DFT results

compound & space group & system & method & remark & result \\
\hline
Ag4Cu3 & C2/m & (001) surface, 15.1 Å film & HISS & - & DOS near E$_F$ (about ±0.2 eV) 0.224 states/eV per atom \\
BaCu$_2$P$_2$ (101) & I4/mmm & film thickness 11.3 Å & r2SCAN & - & DOS near E$_F$ (about ±0.2 eV) 0.535 states/eV per atom \\
LaYPS & R3m & (11-20) surface, 6.1 Å film & r2SCAN & - & DOS near E$_F$ (about ±0.2 eV) 0.395 states/eV per atom \\
RuRhNi$_2$ (100) & I$\bar{4}$m2 & film thickness 7.2 Å & mTASK & - & DOS near E$_F$ (about ±0.2 eV) 1.552 states/eV per atom \\
SbP & P$\bar{1}$ & 2D sheet, thickness 1 layer & rVV10 & - & DOS near E$_F$ (about ±0.2 eV) 0.128 states/eV per atom \\
Sc6Se5S & C2/m & (010) surface, 5.7 Å film & r2SCAN+D3(BJ) & - & DOS near E$_F$ (about ±0.2 eV) 0.580 states/eV per atom \\
MgScNi (10$\bar{1}$0) & P$\bar{6}$2m & film thickness 18.2 Å & r2SCAN+rVV10 & - & DOS near E$_F$ (about ±0.2 eV) 0.772 states/eV per atom \\
Mg$_2$Y$_2$Cu (100) & Ibam & film thickness 9.5 Å & r2SCAN & - & DOS near E$_F$ (about ±0.2 eV) 1.015 states/eV per atom \\
CaIrGa$_3$ (100) & I4mm & film thickness 4.2 Å & optB88-vdW & - & DOS near E$_F$ (about ±0.2 eV) 0.667 states/eV per atom \\
ZrNi$_2$Si$_2$ (100) & I4/mmm & film thickness 11.2 Å & LDA & - & DOS near E$_F$ (about ±0.2 eV) 0.763 states/eV per atom \\
PdNb$_2$Te$_6$ & C2/m & 2D sheet, thickness 1 layer & r2SCAN+D3(BJ)-ATM & - & DOS near E$_F$ (about ±0.2 eV) 0.259 states/eV per atom \\
MgIrO$_4$ (001) & P2$_1$/c & film thickness 7.5 Å & LDA & - & DOS near E$_F$ (about ±0.2 eV) 0.746 states/eV per atom \\
Sc$_2$Sb (101) & P4/nmm & film thickness 7.3 Å & LDA & - & DOS near E$_F$ (about ±0.2 eV) 1.207 states/eV per atom \\
Ta$_2$Ru (001) & I4/mmm & film thickness 9.7 Å & vdW-DF2 & - & DOS near E$_F$ (about ±0.2 eV) 1.383 states/eV per atom \\
ZrIr$_6$Al$_5$ (010) & Cmmm & film thickness 12.5 Å & LDA & - & DOS near E$_F$ (about ±0.2 eV) 0.561 states/eV per atom \\
Nb3MoCN2 & Immm & (100) surface, 6.5 Å film & HISS & - & DOS near E$_F$ (about ±0.2 eV) 0.354 states/eV per atom \\
NbIr$_8$ (100) & I4/mmm & film thickness 8.2 Å & HSE06 & - & DOS near E$_F$ (about ±0.2 eV) 0.780 states/eV per atom \\
MgSc$_4$Ag & - & (101) slab, thickness ≈ 13 Å, Zr substituted for the outermost Sc & PBEsol & - & DOS near E$_F$ (about ±0.2 eV) 1.476 states/eV per atom \\
PtB (100) & I4/mmm & film thickness 9.5 Å & r2SCAN+D3(BJ)-ATM+SOC & - & DOS near E$_F$ (about ±0.2 eV) 0.283 states/eV per atom \\
D023 ZrAl3 & I4/mmm & (100) surface, 8.0 Å film & PBEsol & doubtful & DOS near E$_F$ (about ±0.2 eV) 0.511 states/eV per atom \\
CaAuInGa (100) & C2/m & film thickness 15.6 Å & HISS & - & DOS near E$_F$ (about ±0.2 eV) 0.270 states/eV per atom \\
Mg$_5$AgIn$_4$ (110) & P4/mmm & film thickness 9.2 Å & r2SCAN+SOC & - & DOS near E$_F$ (about ±0.2 eV) 0.400 states/eV per atom \\
Sn$_2$HgBi$_2$ (001) & P$\bar{1}$ & film thickness 23.0 Å & optB86b-vdW & doubtful & DOS near E$_F$ (about ±0.2 eV) 0.543 states/eV per atom \\
HfRuFeGa (110) & F$\bar{4}$3m & film thickness 4.3 Å & HSE06 & - & DOS near E$_F$ (about ±0.2 eV) 0.393 states/eV per atom; near-E$_F$ spin polarization -12.18 %; largest on-site spin moment 3.118 Bohr magnetons \\
TiFePt$_2$ (100) & I4/mmm & film thickness 7.7 Å & WC & doubtful & DOS near E$_F$ (about ±0.2 eV) 0.948 states/eV per atom; near-E$_F$ spin polarization -54.84 %; largest on-site spin moment 3.111 Bohr magnetons \\
TiNbAlN (11$\bar{2}$0) & P$\bar{6}$m2 & film thickness 7.5 Å & GAM & - & DOS near E$_F$ (about ±0.2 eV) 0.729 states/eV per atom \\
PdAuCuSn$_2$ (11$\bar{2}$0) & P3m1 & film thickness 8.8 Å & HSE06 & - & DOS near E$_F$ (about ±0.2 eV) 0.297 states/eV per atom \\
Rh$_3$Sn & P6$_3$/mmc & - & OFR2 & - & DOS near E$_F$ (about ±0.2 eV) 0.827 states/eV per atom \\
Ge$_2$SbTe$_4$ (110) & C2/m & film thickness 3.9 Å & HSEsol & - & DOS near E$_F$ (about ±0.2 eV) 0.381 states/eV per atom \\
U$_2$Ni$_2$Sn (100) & P4/mbm & film thickness 6.7 Å & HSE06 & - & DOS near E$_F$ (about ±0.2 eV) 0.315 states/eV per atom; near-E$_F$ spin polarization 14.61 %; largest on-site spin moment 1.545 Bohr magnetons \\
Zn6InGa8 & R-3 & (0001) surface, 9.4 Å film & HSEsol & - & DOS near E$_F$ (about ±0.2 eV) 0.334 states/eV per atom \\
Y3Co & Pnma & (001) surface, 15.4 Å film & PBEsol & - & DOS near E$_F$ (about ±0.2 eV) 1.304 states/eV per atom \\